Calculated properties

r²SCAN run on S-decorated O vacancy near the interface of amorphous SiO2 on amorphous InGaZnO4, 0.8 Å into the a-InGaZnO4 from interface 1 (remark: one site in one model; the glass itself may hold the carrier; the passivant doesn't stay bonded at the defect; includes a wider rearrangement of the stack; an unsure charge correction; its depth differs with its charge; the same calculation in HSE06 missed its lab check) finished: ε(+6/0) − E_VBM, a-InGaZnO4 = 1.19 eV